Calculated properties

Crystal  Symmetry  Case  Functional  Remark  Result
PdZnO₂  R3̄m  -  r2SCAN  -  volume 11.5 Å³/atom
Ti3Pt2NiSi3  P3m1  -2% uniaxial strain along [11-20]  HSE06  -  calculated smallest direct gap 1.778 eV
TiMoCo  P3m1  on the lattice of WMoCo  r2SCAN  -  mean distance to the nearest neighbour 2.678 Å; mean distance from the Ti site to its 12 nearest neighbours 2.755 Å
Ba₂UMnS₆  Fm3̄m  -  AM05  -  largest spin moment on one atom 3.753 μB
HfPd9Sn2  P4/mmm  -  r2SCAN  -  bulk modulus 174 GPa
SrGaTaSe5  C2/c  -  B1WC  -  calculated smallest direct gap 0.253 eV
AgBiOSe  P4/nmm  -  SevenNet-l3i5 (machine-learned potential)  without LO-TO splitting  highest zone-center phonon frequency 404 cm-1
MnIrZn₄  C2/m  +1% uniaxial strain along [100]  r2SCAN  -  lattice constant a 9.110 Å; lattice constant b 4.226 Å; lattice constant c 5.347 Å; density 10.22 g/cm³; mean distance to the nearest neighbour 2.501 Å; shortest distance from Mn to its first shell of neighbours 2.674 Å
SrCu₆F₈  R3̄  +0.75% biaxial strain in the (0001) plane  PBEsol  -  energy relative to the unstrained cell 0.135 meV/atom; mean in-plane stress, positive in tension 0.516 GPa
ScTiTaO6  P-31c  -  LDA+U  -  hole mass (harmonic mean over directions) 1.186 m_e
Ba₂Ni₄In₃Ga  P4̄m2  -  PBEsol  doubtful  density of states within about 0.2 eV of the Fermi level 0.797 states/eV per atom
Ir₄Rh₄Zn₄Al₃In  P4̄2m  -  HSE06  doubtful  density of states within about 0.4 eV of the Fermi level 0.229 states/eV per atom